Cu2WS4 (P-42c); r²SCAN+rVV10; density 4.74 g cm⁻³; energy above the convex hull of competing phases 47 meV atom⁻¹; cohesive energy per atom 4.65 eV per atom
Tl-Bi compound TlBi (P3m1); r²SCAN+rVV10; density 10.90 g cm⁻³; energy above the convex hull of competing phases 15 meV atom⁻¹; cohesive energy per atom 2.46 eV per atom; density of states at the Fermi energy 0.43 per eV per atom
tetraberyllium boride (I4/m); r2SCAN; density 2.08 g cm⁻³; energy above the convex hull of competing phases 351 meV atom⁻¹; cohesive energy per atom 3.96 eV per atom; density of states at the Fermi energy 0.23 per eV per atom [measured: Be4B (tetragonal, P4/nmm): density 1.94 g/cm³ (theoretical density)]
palladium selenide (Pd₃Se₂) (R32); r2SCAN; density 8.38 g cm⁻³; energy above the convex hull of competing phases 16 meV atom⁻¹; cohesive energy per atom 3.78 eV per atom; density of states at the Fermi energy 0.37 per eV per atom
strontium lanthanum oxide (Sr₃La₂O₅) (I4/mmm); r2SCAN; density 6.02 g cm⁻³; energy above the convex hull of competing phases 28 meV atom⁻¹; density of states at the Fermi energy 0.15 per eV per atom
niobium(V) oxynitride (Pca2₁); r²SCAN+rVV10; density 6.54 g cm⁻³; energy above the convex hull of competing phases 44 meV atom⁻¹; cohesive energy per atom 6.82 eV per atom
red lead (Pb₃O₄); r2SCAN; density 8.64 g cm⁻³; energy above the convex hull of competing phases -25 meV atom⁻¹; cohesive energy per atom 3.97 eV per atom [measured: density 9.1 g/cm³ (298 K), cohesive energy 3.3927 eV per atom (tetragonal, 0 K)]
Sb1 Se1 (Pbcm); r²SCAN+rVV10; density 5.79 g cm⁻³; cohesive energy per atom 2.96 eV per atom
Be1 S4 Se4 Ta4 (F4̄3m); r²SCAN+rVV10; density 7.86 g cm⁻³; energy above the convex hull of competing phases 107 meV atom⁻¹; cohesive energy per atom 5.60 eV per atom; density of states at the Fermi energy 0.36 per eV per atom
nickel(IV) oxide (I4/m); r²SCAN+U; density 4.86 g cm⁻³; energy above the convex hull of competing phases 194 meV atom⁻¹
barium platinum telluride (Ba₄PtTe) (R3̄m); r²SCAN+rVV10; density 4.95 g cm⁻³; energy above the convex hull of competing phases 93 meV atom⁻¹; cohesive energy per atom 3.89 eV per atom; density of states at the Fermi energy 0.72 per eV per atom
lanthanum ruthenium iridium boride (La₂RuIrB₂) (P2₁); PBEsol; density 8.83 g cm⁻³; energy above the convex hull of competing phases 85 meV atom⁻¹; density of states at the Fermi energy 0.50 per eV per atom
cesium magnesium zinc telluride (Cs₈Mg₃Zn₉Te₁₆) (P2); r2SCAN; density 4.84 g cm⁻³; energy above the convex hull of competing phases -1 meV atom⁻¹; cohesive energy per atom 2.63 eV per atom
O1 Se1 Zn2 (I4̄2d); r2SCAN; density 5.71 g cm⁻³; energy above the convex hull of competing phases 102 meV atom⁻¹; cohesive energy per atom 3.22 eV per atom
CaAl3C3 (P63/mmc); r2SCAN; density 2.95 g cm⁻³; energy above the convex hull of competing phases 161 meV atom⁻¹; cohesive energy per atom 5.25 eV per atom; density of states at the Fermi energy 0.50 per eV per atom
rhenium silver boride (Re₂AgB₃) (P3̄m1); PBEsol; density 13.21 g cm⁻³; energy above the convex hull of competing phases 43 meV atom⁻¹; density of states at the Fermi energy 0.27 per eV per atom